Computed values

At the DFT-r2SCAN level, LaPt₂Al (R-3m) shows an in-plane ρλ product of 10.59 10⁻¹⁶ Ω m² and an out-of-plane (c-axis) ρλ product of 14.81 10⁻¹⁶ Ω m². At the DFT-PBEsol level, V₃TaRu₂ (P4/mmm) shows an in-plane ρλ product of 8.479 10⁻¹⁶ Ω m², an out-of-plane (c-axis) ρλ product of 8.783 10⁻¹⁶ Ω m², a ν (Hill average) of 0.356, a vL (polycrystal) of 5.742 km/s, a S-wave velocity of the polycrystalline material of 2.716 km/s and a Debye temperature derived from elastic moduli of 379.1 K. At the DFT-PBEsol level, Ir₂Au (I4/mmm) (on the lattice of Ir2Pt) shows an in-plane ρλ product of 6.000 10⁻¹⁶ Ω m² and an out-of-plane (c-axis) ρλ product of 6.050 10⁻¹⁶ Ω m². According to DFT-r2SCAN, Rh₂ZnSi (P4/mmm) has an in-plane ρλ product of 18.23 10⁻¹⁶ Ω m² and an out-of-plane (c-axis) ρλ product of 8.990 10⁻¹⁶ Ω m². At the DFT-r2SCAN level, MoRu₂Ag (P4/mmm) shows an in-plane ρλ product of 4.475 10⁻¹⁶ Ω m² and an out-of-plane (c-axis) ρλ product of 10.66 10⁻¹⁶ Ω m². According to vdW-DF-C09, IrCu2 (P-3m1) has an in-plane ρλ product of 7.402 10⁻¹⁶ Ω m² and an out-of-plane (c-axis) ρλ product of 9.018 10⁻¹⁶ Ω m². According to DFT-r2SCAN, IrGe (P4/nmm) (on the lattice of NiGe) has an in-plane ρλ product of 6.503 10⁻¹⁶ Ω m² and an out-of-plane (c-axis) ρλ product of 11.28 10⁻¹⁶ Ω m². At the optPBE-vdW level, La₂SbSe (P4/mmm) shows an in-plane ρλ product of 22.91 10⁻¹⁶ Ω m² and an out-of-plane (c-axis) ρλ product of 21.89 10⁻¹⁶ Ω m². At the DFT-r2SCAN level, La2Rh (P-3m1) shows an in-plane ρλ product of 16.50 10⁻¹⁶ Ω m² and an out-of-plane (c-axis) ρλ product of 13.56 10⁻¹⁶ Ω m². At the DFT-PBEsol level, YTiHfIr2 (I-4m2) shows an in-plane ρλ product of 15.22 10⁻¹⁶ Ω m², an out-of-plane (c-axis) ρλ product of 16.99 10⁻¹⁶ Ω m², a ν (Hill average) of 0.397, a vL (polycrystal) of 4.132 km/s, a S-wave velocity of the polycrystalline material of 1.709 km/s and a Debye temperature derived from elastic moduli of 212.0 K. At the r2SCAN+rVV10 level, MgScCu (I4mm) shows an in-plane ρλ product of 10.31 10⁻¹⁶ Ω m² and an out-of-plane (c-axis) ρλ product of 9.313 10⁻¹⁶ Ω m². According to DFT-PBEsol, CdB (R-3m) (on the lattice of MgB) has an in-plane ρλ product of 8.416 10⁻¹⁶ Ω m² and an out-of-plane (c-axis) ρλ product of 11.11 10⁻¹⁶ Ω m². According to optB88-vdW, molybdenum monophosphide (P-6m2) (+1.5% biaxial strain in the (0001) plane, other dimensions held) has an in-plane ρλ product of 13.15 10⁻¹⁶ Ω m², an out-of-plane (c-axis) ρλ product of 9.353 10⁻¹⁶ Ω m², an E_strained − E_unstrained of 8.570 meV per atom and an average of the two in-plane principal stresses (tension taken as positive) of 6.295 GPa. According to DFT-r2SCAN, CaLuZn (I4mm) has an in-plane ρλ product of 19.11 10⁻¹⁶ Ω m² and an out-of-plane (c-axis) ρλ product of 16.46 10⁻¹⁶ Ω m². At the DFT-r2SCAN level, TiTaWAg (P4mm) (on the lattice of TiTaWRu) shows an in-plane ρλ product of 8.636 10⁻¹⁶ Ω m² and an out-of-plane (c-axis) ρλ product of 7.742 10⁻¹⁶ Ω m². At the optPBE-vdW level, La₂PSe (P4/mmm) shows an in-plane ρλ product of 20.36 10⁻¹⁶ Ω m² and an out-of-plane (c-axis) ρλ product of 20.88 10⁻¹⁶ Ω m². According to DFT-PBEsol, Ti₂CGe (R3m) has an in-plane ρλ product of 9.999 10⁻¹⁶ Ω m² and an out-of-plane (c-axis) ρλ product of 19.33 10⁻¹⁶ Ω m². According to DFT-PBEsol, Ti₅Ru (P4/mmm) has an in-plane ρλ product of 6.097 10⁻¹⁶ Ω m², an out-of-plane (c-axis) ρλ product of 16.16 10⁻¹⁶ Ω m², a ν (Hill average) of 0.308, a vL (polycrystal) of 6.079 km/s, a S-wave velocity of the polycrystalline material of 3.204 km/s and a Debye temperature derived from elastic moduli of 425.0 K. According to DFT-r2SCAN, La₂AsTe (P4/mmm) has an in-plane ρλ product of 21.41 10⁻¹⁶ Ω m² and an out-of-plane (c-axis) ρλ product of 22.79 10⁻¹⁶ Ω m². At the AM05 level, NbRuSi (I4mm) shows an in-plane ρλ product of 10.12 10⁻¹⁶ Ω m² and an out-of-plane (c-axis) ρλ product of 12.85 10⁻¹⁶ Ω m². At the DFT-r2SCAN level, Sc₂CuSn (P4/mmm) shows an in-plane ρλ product of 12.78 10⁻¹⁶ Ω m² and an out-of-plane (c-axis) ρλ product of 31.57 10⁻¹⁶ Ω m². At the DFT-r2SCAN level, TaV₂ (I4/mmm) shows an in-plane ρλ product of 4.606 10⁻¹⁶ Ω m² and an out-of-plane (c-axis) ρλ product of 9.143 10⁻¹⁶ Ω m². At the DFT-PBEsol level, CaCuSi₃ (I4mm) shows an in-plane ρλ product of 12.65 10⁻¹⁶ Ω m², an out-of-plane (c-axis) ρλ product of 48.70 10⁻¹⁶ Ω m², a ν (Hill average) of 0.281, a vL (polycrystal) of 6.429 km/s, a S-wave velocity of the polycrystalline material of 3.550 km/s and a Debye temperature derived from elastic moduli of 461.8 K. At the DFT-PBEsol level, Li₂Zn₃Al (R-3m) shows an in-plane ρλ product of 13.63 10⁻¹⁶ Ω m², an out-of-plane (c-axis) ρλ product of 13.38 10⁻¹⁶ Ω m², a ν (Hill average) of 0.196, a vL (polycrystal) of 5.254 km/s, a S-wave velocity of the polycrystalline material of 3.230 km/s and a Debye temperature derived from elastic moduli of 424.7 K.